- AlI$_{3}$* dissociating into AlI$_{2}$* and I* on Al/Ni-terminated NiAl (110) precovered with 2.4 1-dimethylamino-2-propoxide per square nanometre, 1.64 nm² cell, dmap: 1-dimethylamino-2-propoxide: rev-vdW-DF2 (remark: the layer has a lower arrangement that the search missed; the saddle has no imaginary mode on a rigid slab) Al-I distance in the transition state (breaking bond) 3.40 Å, net Bader charge on the adsorbate in the transition state -0.35 e, zero-point correction to the forward barrier -0.01 eV
- AlI$_{3}$* → AlI$_{2}$* + I* on Al/Ir-terminated IrAl(110) with 2.9 preadsorbed PF$_{3}$ per nm², supercell area of 1.02 nm²: rev-vdW-DF2 (remark: the saddle has no imaginary mode on a rigid slab; the layer rearranges into a higher form than its reference, and a lower one may exist) Al-I distance in the transition state (breaking bond) 3.24 Å, net Bader charge on the adsorbate in the transition state 0.48 e, zero-point correction to the forward barrier -0.01 eV